Calculated properties

- Mo2CrNiN (P4/mmm): HSE06 DOS within ~0.2 eV of E_F 0.561 states/eV per atom